Simulation summary

| Formula | Space group | System | experiment | Method | Electron effective mass m* [mₑ] |
|---|---|---|---|---|---|
| Al2GaB2N5 | R3m | - | - | PBE | 0.41 |
| NbTaSc2O8 | P2 | - | - | r²SCAN | 2.03 |
| defect chalcopyrite mercury indium selenide | - | - | - | PBE | 0.08 |
| Nb2O5 (diniobium pentoxide) | Pbam | at a pressure of 10 GPa | Nb2O5 (α): electron mass = 4 m_e (oxygen-deficient, n-type, Seebeck effect) | PBEsol | 0.58 |
| SnCaSr | Pnma | - | - | PBE | 0.21 |
| Nb2Pb4O9 | P-3m1 | - | - | SCAN | 0.52 |
| GeSiO4 | P2_1 | uniaxial [100] strain of +2% | - | PBE | 0.59 |
| Ge2HfN4 | Pm | +4.5% biaxial strain in the (010) plane, other dimensions held | - | PBE | 0.25 |